First-principles data

Compound	Space group	System	Method	Remark	Result
monoclinic HfO2	P21/c	Br on O's site, on the O site with 3 Hf neighbours at a mean 2.08 Å, net spin 0 μB at charge +3 and 1 μB at charge +2	DD-r2SCAN	it has rearranged away from the named sites; a lower electronic state was found; one charge is never the lowest (negative U); such barriers missed their lab check, and real ones can be far lower	Marcus capture barrier (electron capture at charge +3) 0.61 eV
bare Mo(110) versus amorphous Si3N4 with 4.3 NH2 and 4.3 NH per nm²	-	initial uptake of bis(tert-butylimido)bis(dimethylamido)molybdenum after the inhibitor bis(dimethylamino)dimethylsilane (100 Pa; a layer with a one-molecule gap in each cell wherever it stays), p_precursor = 10 Pa	transition-state theory on optB88-vdW//r2SCAN+rVV10 (no better than guessing on published processes)	r2SCAN+rVV10 missed its lab check on sticking probabilities; first steps on ideal surfaces, not a film's selectivity; one patch of a glass that a learned potential made; the limits are for a further step that takes 1 s or no time; the slab has a lower form; this approach missed its lab check on selectivity; uptake on Mo(110) is rough	lower limit of log10 of the uptake rate on Mo(110) over that on Si3N4 (250 °C) -0.2; lower limit of log10 of the uptake rate on Mo(110) over that on Si3N4 (350 °C) -2.4; upper limit of log10 of the uptake rate on Mo(110) over that on Si3N4 (250 °C) 4.0; upper limit of log10 of the uptake rate on Mo(110) over that on Si3N4 (350 °C) 4.7
gaseous SF5⁺	-	singlet, cation of: sulfur pentafluoride	ωB97X-D3(BJ)	-	shortest S-F distance (center to ligand) 1.501 Å; longest S-F distance (center to ligand) 1.535 Å; smallest F-S-F angle 90 degrees; largest F-S-F angle 180 degrees
TaC (tantalum monocarbide)	Fm-3m	vacancy-mediated Al diffusion, C sublattice, paired with V_C, rich limits at the elemental references or the onset of spontaneous vacancy formation, other compounds not considered	optB86b-vdW on r2SCAN geometries	the same calculation in r2SCAN missed its lab check; diffusion in real samples may be far faster	activation energy of diffusion with equilibrium vacancies (Ta-rich) 2.18 eV; activation energy of diffusion with equilibrium vacancies (C-rich) 2.78 eV
bare (100) face of TiN	-	surface Ti atom (bonded to 5 N, and to C of the adsorbate; level with the adsorbate-free surface's top heavy atom) beside reacted hexafluorobutadiene (split into C4F5 (on Ti) and F (on Ti)), areal coverage of 0.86 per square nanometer	r2SCAN ΔSCF on r2SCAN+rVV10 geometries	its lab check passed, but had no case like this; its calibration, in a metal, may not carry over; other products may be lower	core-level Ti 2p3/2 binding energy (from the Fermi level, calibrated to one measured line) 454.94 eV
reaction Me-amd* → CH3CNCH3* + CH3N* on Ni/Si-terminated NiSi(111)	-	Me-amd: N,N'-dimethylacetamidinate	rev-vdW-DF2	-	N-C distance in the transition state (breaking bond) 1.89 Å; magnitude of the transition state's imaginary frequency (rigid slab) 236 cm-1; net Bader charge on the adsorbate in the transition state -2.14 e; zero-point correction to the forward barrier -0.10 eV
amorphous InGaZnO4 cooled from the melt at 270 K/ps	-	O atom (bonded to 2 In and 1 Ga; 3.83 Å from the defect) at an O vacancy (charge 0; the missing O was bonded to 2 In and 2 Zn; nearest metals In at 1.4 Å, Zn at 2.0 Å, Zn at 2.0 Å, Zn at 3.3 Å and Ga at 3.3 Å)	LAK on r2SCAN geometries	such values missed their lab check; a learned potential made the glass; the structure isn't a minimum in HSE06; includes a lasting rearrangement of the glass	quadrupole coupling C_Q of ¹⁷O 5.05 MHz
W native oxide, modeled as a-WO3 with 4.1 OH/nm²	-	reaction O-H* + Ru(acac)3 → O-Ru(acac)2* + Hacac (Ru(acac)3 = tris(acetylacetonato)ruthenium), 1.46 nm² slab cell, gas phase at 10 Pa	transition-state theory on HSE06-D3(BJ)//r2SCAN+rVV10	r2SCAN+rVV10 missed its lab check on sticking probabilities; a higher saddle may lie on the way; an unconfirmed saddle; one patch of a glass that a learned potential made	log10 of the net rate per site in s⁻¹, ignoring competing reactions (150 °C) 4.1; log10 of the net rate per site in s⁻¹, ignoring competing reactions (250 °C) 3.9; log10 of the net rate per site in s⁻¹, ignoring competing reactions (350 °C) 2.9; log10 of the net rate per site in s⁻¹, ignoring competing reactions (450 °C) 2.1
OH⁻-mediated Si–O bond scission in the SiO2 model cluster Si(OH)2F-OSi(OH)3 in water	-	1 further explicit water, etchant at 1 mol/L, associative path	ωB97M-V/SMD//B3LYP-D4	this method missed its lab check; the change with temperature is unreliable; with so few waters the separated reactants lie too high, so the etchant seems too reactive	Gibbs energy barrier at 80 °C (largest rise from the reactants or any minimum reached first) 39.3 kJ/mol; log10 of the Eyring rate per bond in s⁻¹ (80 °C, 1 mol/L of etchant) 7.1
Ta4AlC3	P63/mmc	cell and coordinates from the r²SCAN meta-GGA	HSE06 + Boltzmann transport with a constant relaxation time	the same calculation in r2SCAN missed its lab check on Hall coefficients for a constant mean free path	ordinary weak-field Hall coefficient at 295 K (negative if electron-like) (field along a) -8.50 ×10⁻¹⁰ m³/C; ordinary weak-field Hall coefficient at 295 K (negative if electron-like) (field along c) -1.69 ×10⁻¹⁰ m³/C; ordinary weak-field Hall coefficient at 295 K (negative if electron-like) (averaged over directions) -6.23 ×10⁻¹⁰ m³/C
aqueous-phase scission of the indium–oxygen bond in InF2(H2O)-OIn(OH)2(H2O) (a molecular model for In2O3) by the F⁻ ion	-	3 extra explicit H2O, [etchant] = 1 M, incoming ligand coordinates to the metal first	r2SCAN-D4/SMD//B3LYP-D4	this method missed its lab check; the metal has fewer neighbors than in many solids, so may react far more easily than its film; the metal may hold too few waters; ωB97M-V's barriers on metals are below measured ones; forms with a further bridge, which can be much lower, were left out	Gibbs energy barrier at 25 °C (largest rise from the reactants or any minimum reached first) 51.7 kJ/mol; log10 of the Eyring rate per bond in s⁻¹ (25 °C, 1 mol/L of etchant) 3.7
polar orthorhombic (Pca21) ZrO2 with Co on 6.25% of the cation sites and compensating vacancies on 3.12% of the O sites	-	cell and ions relaxed to zero stress, single Zr30Co2O62 SQS cell	r2SCAN+rVV10	-	mean Born effective charge of Co 2.29 e; mean Born effective charge of Zr 5.33 e; mean Born effective charge of O -2.66 e
gaseous RuF3(OH)⁺	-	doublet, cation of: trifluoro(hydroxo)ruthenium	r2SCAN-D4//ωB97X-D3(BJ)	-	electronic energy of the quartet relative to the doublet 0.13 eV
Ru substituting for Ta in amorphous Ru50Ta50	-	arithmetic mean over sites	PBEsol on r2SCAN geometries	not checked against measurements; a learned potential made the glass; only 2 sites gave a value; sites were chosen for an easy hop of the host's atom	barrier to hop into a neighbouring Ta vacancy 1.60 eV
the gas-phase ion-pair formation e⁻ + AlMe(Me-amd) → AlMe⁺ + Me-amd⁻ + e⁻	-	Me-amd: N,N'-dimethylacetamidinato	r2SCAN-D4//ωB97X-D3(BJ)	not checked against measurements	thermochemical threshold energy at 0 K 9.52 eV
pseudomorphic platinum on silver (111)	-	-	rev-vdW-DF2	the same calculation in r2SCAN+rVV10 missed its lab check on wetting	energy per atom to add monolayer 1 from the unstrained bulk metal (negative if it wets) 0.29 eV; energy per atom to add monolayer 2 from the unstrained bulk metal 0.32 eV; energy per atom to add monolayer 3 from the unstrained bulk metal 0.01 eV; change in surface energy from the first monolayer, against the bulk metal 0.64 J/m²; energy per atom to bury the first monolayer under the substrate's top layer -0.29 eV
surface reaction Hacac(ads) → acac(ads) + H(ads) on Co(0001)	-	Hacac: acetylacetone (enol), acac: acetylacetonate	rev-vdW-DF2	-	O-H distance in the transition state (breaking bond) 1.31 Å; magnitude of the transition state's imaginary frequency (rigid slab) 1256 cm-1; net Bader charge on the adsorbate in the transition state -0.86 e; zero-point correction to the forward barrier -0.20 eV
gas-phase dissociative electron attachment e⁻ + GeCl(NMe2) → GeCl + NMe2⁻	-	-	CCSD(T)//ωB97X-D3(BJ)	not checked against measurements	thermochemical threshold energy at 0 K 2.91 eV
amorphous SiBCN containing 8 atomic percent hydrogen (modeled as Si28B24N54C8H10)	-	reaction Si-C + NH3 → Si-NH2 + H-C of one molecule with one Si-C bond, a single typical 1.81 Å bond between the attacked Si (bound to 2 N, 2 C) and the leaving C (bound to 2 B, 2 Si, angles to the bond 81°, 104°, 132°)	r2SCAN+rVV10	barely checked against measurements; the glass is a bond-switching model; other bonds change too; this glass's gap and easiest reactions may be those of defects; probably about 0.2 eV too low, to judge by coupled cluster on molecules; the attacked bond doesn't fully break	transition-state energy (relative to the free gas and the empty glass) 3.20 eV; activation barrier (from the molecule's lowest state beside the bond) 3.93 eV
supported Ru_5 cluster on bare c-TaN(100) with a distorted substrate	-	lowest-energy structure lying parallel to the surface	DFT-PBEsol	a soft, vacancy-free slab, unlike the real crystal	shortest Ru-Ru distance within the cluster 2.44 Å; shortest distance to a surface N atom 1.96 Å; net Bader charge on the cluster -1.46 e; net Hirshfeld spin moment on the cluster 0.0 μB; adhesion energy against the free cluster frozen in this shape (positive if bound) 15.80 eV
the gas-phase reaction WOCl4(CO) → WOCl4 + CO	-	-	ωB97M-V//PBE0-D3(BJ)	this method missed its lab check	bond dissociation enthalpy at 298 K 24.2 kJ/mol; Gibbs energy of reaction at 298 K and 1 bar -17 kJ/mol; Gibbs energy of reaction at 500 K and 1 bar -47 kJ/mol; Gibbs energy of reaction at 700 K and 1 bar -76 kJ/mol
HF-induced Si–Br bond rupture in SiH3-Br in aqueous media	-	associative pathway, 3 additional explicit waters, etchant concentration 1 mol/L	ωB97M-V/SMD//B3LYP-D4	this method missed its lab check	Gibbs energy barrier at 25 °C (largest rise from the reactants or any minimum reached first) 25.8 kJ/mol; log10 of the Eyring rate per bond in s⁻¹ (25 °C, 1 mol/L of etchant) 8.3; log10 of the second-order Eyring rate constant per bond in L mol⁻¹ s⁻¹ (25 °C, dilute limit) 8.3
3C-carborundum	F-43m	Ba-for-Si substitution (Ba(Si)), charge state +2, 4 unpaired electrons	DFT (r2SCAN)	-	distance from Ba to C (the 4 nearest C) 2.39 Å; stretching force constant between Ba and C (the 4 nearest C) 7.0 eV/Å²
gas-phase dissociative ionization e⁻ + MeCH=NH → CH3CNH + H⁺ + 2 e⁻	-	parent molecule: ethanimine	PBE0-D3(BJ)//ωB97X-D3(BJ)	-	thermochemical threshold energy at 0 K 17.53 eV